First-principles data

Compound & Symmetry & Case & Theory & Remark & Result \\
\hline
Hg$_{4}$Cd$_{2}$Se$_{3}$S$_{3}$ & P1 & - & PBEsol & - & isotropic aggregate V$_{S}$ 1.460 km/s; Debye temperature (elastic) 163.8 K \\
Sn$_{3}$GeO$_{8}$ & P$\bar{4}$m2 & at 2.5 GPa & HSE06 & - & calculated lowest direct bandgap 3.646 eV \\
CuBaO$_{4}$ & P$\bar{1}$ & - & LAK & doubtful: it includes the strain energy of another functional's geometry & formation energy -1.36 eV atom⁻¹ \\
cobalt sulfarsenide (CoAsS) & P2$_{1}$3 & - & r2SCAN & - & lowest zone-centre optic mode frequency (negative when imaginary) 165.6 cm⁻¹; orientation-averaged phonon thermal conductivity at 300 K 29.41 W/m·K; directionally averaged lattice thermal conductivity at 300 K without isotope scattering 29.54 W/m·K \\
Zn$_{4}$Ca$_{2}$S$_{2}$TeSe$_{3}$ & C2 & - & PBEsol & without LO-TO splitting & maximum zone-center phonon frequency (no LO-TO splitting) 295 cm⁻¹ \\
wurtzite GaAs & P63mc & +4.5% shear strain between [0001] and [11-20] & r2SCAN & - & lowest zone-centre optic mode frequency (negative when imaginary) 60.59 cm⁻¹ \\
AsVO$_{4}$ & I4$_{1}$/amd & - & SevenNet-l3i5 (machine-learned potential) & without LO-TO splitting & maximum zone-center phonon frequency (no LO-TO splitting) 868 cm⁻¹ \\
Ba2ScNbO6 & C2/m & on the lattice of Sr2ScNbO6 & HISS & - & calculated lowest direct bandgap 5.119 eV \\